Computed values

r2SCAN+rVV10 predicts that I4/mmm Hf3Te2(001) on C2/c PrNbO4(110) (remark: this method failed a lab check: work of separation) has a work of separation of 0.396 J/m². r2SCAN+rVV10 with HSE06 band edges predicts that Fm-3m LaBi(100) on Aea2 Si2CN4(100) (remark: this method failed a lab check: a barrier's change between two metals on one substrate) has an electron barrier of 2.99 eV and a hole barrier of 2.78 eV. r2SCAN+rVV10 with HSE06 band edges predicts that Aea2 Si2CN4(100) on F-43m GaSb(110) has a valence offset (film less substrate) of -2.26 eV and a conduction offset (film less substrate) of 2.89 eV. r2SCAN+rVV10 with HSE06 band edges predicts that tetragonal Ca4Bi2O (001)/trigonal SiO2 (01-11) has a valence offset (film less substrate) of 5.42 eV and a conduction offset (film less substrate) of -1.53 eV. r2SCAN+rVV10 gives orthorhombic Sb2S3 (101) covered by tetragonal RbAgO (110) a work of separation of 0.272 J/m², a shortest distance across of 2.87 Å and an interface dipole of -1.47 eV. r2SCAN+rVV10 predicts that cubic TiRu (110) covered by cubic Li (110) has a work of separation of 2.16 J/m², a shortest distance across of 2.69 Å and a contact potential of -1.41 eV. r2SCAN+rVV10 gives Sc4GaTe3 (P2/c) a magnetic moment of 0.00 μB/atom. r2SCAN+rVV10 predicts that hexagonal CdS (11-20) covered by cubic InSb (110) has a work of separation of 0.379 J/m², a shortest distance across of 2.53 Å and an interface dipole of -0.233 eV.